First-principles data

K₃BaMgSn [Cmcm] by r2SCAN -> mass density 1.97 g/cm³, decomposition energy (negative if stable) 44 meV/atom, cohesive energy (E_coh) 1.90 eV per atom, DOS at E_F 0.50 per eV per atom
Ca₂Hg [Pnma] by r2SCAN -> magnetization M 0.00 μB per atom